Simulation summary

At the HSE level, the point defect V_{N}⁰ (site 2 of 3) in ZrNb2N3 (P-6m2, #187) (48-site supercell, all Δμ = 0 relative to the elemental phases) (remark: doubtful: it includes the strain energy of another functional's geometry) shows a formation energy of 3.17 eV.

At the GGA-PBEsol level, Sr2InSn(110) surface (Fm-3m, #225) (slab thickness = 8.5 Å) shows a work function of 3.28 eV.